* OH-terminated amorphous Al$_{2}$O$_{3}$ (7.2 OH nm⁻²), MoO2Cl2 adsorbed on a full inhibitor layer of butanoic acid (bound by nPrCOOH + OH* → C4H7O2* + H2O; 4.5 per nm²), in-plane cell area 1.11 nm²: rev-vdW-DF2//r2SCAN+rVV10 (remark: not checked against measurements; one patch of a glass that a learned potential made; the slab has a lower form) molecular adsorption energy (negative if bound) -0.41 eV
* bare hexagonal La2O3(0001), O atom (in CH3O; bonded to C, and to 3 La of the surface; accepting an H bond from O) of reacted MeOH (split into CH3O (on La) and H (on La and O)), coverage 0.83 per nm²: r2SCAN ΔSCF on r2SCAN+rVV10 geometries (remark: not checked against measurements; other products may be lower; a little less sure, as it converged slowly) O 1s core-level shift (CLS) with respect to O bonded to H and C in gas-phase MeOH -4.07 eV, final-state (screening) part of the O 1s shift (relative to O bonded to H and C in gaseous MeOH) -2.87 eV
* β-phase Ga$_{2}$O$_{3}$ (C2/m) doped on Ga sites to Si/(Si + Ga) = 1.67 at.% (6.3×10²⁰ Si atoms/cm³), charge-neutral periodic doping, site bonded to 4 oxygen atoms, cell fixed to the undoped r2SCAN lattice, no spin-orbit interaction: LAK on r2SCAN geometries (remark: the same calculation in HSE06 missed its lab check) calculated dopant-induced band-gap change ΔE$_{g}$ between host-derived band edges -0.006 eV
* gaseous WO2Me⁺, singlet, cation of: methyldioxotungsten: ωB97X-D3(BJ) energy of zero-point vibrations 1.152 eV, harmonic wavenumber of the lowest-frequency vibration 137 cm⁻¹, harmonic wavenumber of the highest-frequency mode 3171 cm⁻¹
* OH-terminated amorphous HfO$_{2}$ (6.7 OH nm⁻²), reaction [CH3O3S]* + Hf(NMe2)4 → NMe2* + [CH3O3S]Hf(NMe2)3* (Hf(NMe2)4 = tetrakis(dimethylamido)hafnium) at a full inhibitor layer of methanesulfonic acid (bound by MeSO3H + OH* → CH3SO3* + H2O; 4.2 per nm²), 1.19 nm² slab cell, gas phase at 10 Pa: transition-state theory on r2SCAN+rVV10 (remark: not checked against measurements; from a constrained structure, not a true saddle; one patch of a glass that a learned potential made; the constraint may raise the top; with estimated vibrations) base-10 logarithm of the Arrhenius A factor for reaction from the adsorbed precursor state in s⁻¹ at 250 °C 13.1, lg(k/s⁻¹) for the reaction starting from the adsorbed state, 250 °C -5.8
* Ir(111)-(2×2)-O (θ = 1/4, fcc sites), surface Ir atom (bonded to 9 Ir, and to O of the adsorbate; 1.2 Å below the adsorbate-free surface's top heavy atom) beside intact adsorbed HCOOH, surface coverage 0.98 nm⁻²: r2SCAN ΔSCF on r2SCAN+rVV10 geometries Ir 4f7/2 core-level binding energy relative to E$_{F}$ (calibrated against one experimental peak) 60.51 eV, Ir 4f7/2 chemical shift referenced to the substrate's own Ir 4f7/2 line -0.30 eV, Ir 4f7/2 core-level shift excluding final-state screening, relative to the same line of the substrate -0.34 eV, final-state (screening) contribution to the Ir 4f7/2 binding energy shift from the substrate line 0.04 eV
* AlHCl2 → AlCl2 + H (gas phase): B2GP-PLYP-D3(BJ)//ωB97X-D3(BJ) (remark: not checked against measurements) BDE(0 K) 3.47 eV
* dissociative electron attachment to gas-phase CoFCl yielding CoCl⁻ + F: PBE0-D3(BJ)//ωB97X-D3(BJ) (remark: not checked against measurements) minimum energy thermochemically required for the reaction at 0 K 3.56 eV